First-principles data

| compound | space group | system | method | remark | highest-frequency Γ mode without LO–TO splitting [cm⁻¹] |
|---|---|---|---|---|---|
| LuSbO4 | I4_1/a, no. 88 | - | DFT-PBEsol | doubtful: two programs disagree under PBEsol; without LO-TO splitting | 711 |
| rock-salt YN | Fm-3m | -1.5% uniaxial strain along [001] | DFT-HSE06 | without LO-TO splitting | 260 |
| Nb4InGeN2 | P-6m2 | - | DFT-PBEsol | without LO-TO splitting | 555 |
| Mg4LaZn | P4/mmm, no. 123 | - | DFT-PBEsol | without LO-TO splitting | 256 |
| Ga2Se2Te | I41md | -4.5% biaxial strain in the (110) plane | PBEsol+SOC | without LO-TO splitting | 288 |
| alpha-SnSe | Pnma | +0.8% uniaxial strain along [100] | DFT (LDA) | without LO-TO splitting | 182 |
| Sc2Se2Te | Immm, no. 71 | - | DFT-PBEsol | without LO-TO splitting | 253 |
| CsLiGeF6 | P312 | +3% biaxial strain in the (0001) plane, other dimensions held | DFT-HSE06 | without LO-TO splitting | 605 |